Simulation summary

We ran r2SCAN+U on orthorhombic Ho2Cu2O5 (space group Pna21, orthorhombic) and found that its Neel temperature without 4f moments is 23 K, its mean field temperature without 4f moments is 60 K, its Curie Weiss temperature without 4f moments is 56 K, its magnon bandwidth is 59 meV, its fastest magnon speed is 2.2 km/s and its slowest magnon speed is 0.70 km/s.